Calculated properties

We ran r²SCAN+rVV10 with HSE06 band edges on a PtSe<sub>2</sub>/MoSSe heterobilayer and found that its electron barrier from the lower sheet into the upper is -0.406 eV.
We ran r²SCAN+rVV10 with HSE06 band edges on a PtTeSe/MoSTe heterobilayer (remark: unreliable, as it has next to no gap) and found that its electron barrier from the lower sheet into the upper is -1.03 eV.